Calculated properties

Q: What does r²SCAN on r²SCAN+rVV10 geometries give for a surface Zr atom (bonded to 6 O, and to O of the adsorbate; 1.4 Å below the adsorbate-free surface's top heavy atom; one of 3 alike) beside intact adsorbed W(CO)6 on pristine ($\bar{1}$11) facet of m-ZrO$_{2}$ (areal coverage of 0.75 per square nanometer)?
A: The atoms-in-molecules (AIM) charge on Zr in the ground state is 2.65 e and the peak-to-peak variation of the initial-state zirconium 3d5/2 shift among like atoms is 0.10 eV.